ωB97M-V//r²SCAN+rVV10 predicts that the reaction Al* + 3 F* + NH3(g) → Al vacancy + AlF3(NH3)(g) at a top Al atom (originally bonded to 3 O and 3 F) on fluorinated (0001)-oriented alpha-phase Al<sub>2</sub>O<sub>3</sub>, fluorine areal density 15.3×10¹⁴ cm⁻² (lateral cell area of 1.37 nm²) (remark: not checked against measurements) has an overall reaction energy per atom removed of 2.87 eV. r²SCAN+rVV10 gives the reaction Zr* + 4 F* + 3 CH4(g) → ZrF(CH3)3(g) + 3 HF(g) at the added Zr atom (originally bonded to 6 F) on β-ZrF<sub>4</sub>(100) with one extra ZrF<sub>4</sub> unit (lateral cell area of 1.54 nm²) (remark: this method missed its lab check on which materials etch) an overall reaction energy per atom removed of 9.47 eV. ωB97M-V//r²SCAN+rVV10 predicts that the reaction Al* + 3 F* + 3 Ga(NMe2)3(g) → Al(NMe2)3(g) + 3 GaF(NMe2)2(g) at the added Al atom (originally bonded to 5 F) on α-AlF<sub>3</sub>(01-12) + 1 AlF<sub>3</sub> (lateral cell area of 1.92 nm²) (remark: r2SCAN+rVV10 missed its lab check on which materials etch) has an overall reaction energy per atom removed of 4.30 eV.